compound, space group, system, theory, remark, result
Sc2GaAlN4, No. 82, "neutral gallium monovacancy, supercell of 32 atoms", r2SCAN meta-GGA, doubtful, net spin moment of the cell 1 μB
Mg4Zn3O7, No. 12, "neutral zinc monovacancy (site 2 of 2), supercell of 56 atoms", PBEsol+D3(BJ), "doubtful: the moment doesn't fit the electron count, so bands are partly filled on this k-mesh", net spin moment of the cell 0.645 μB; largest spin moment on one atom 0.102 μB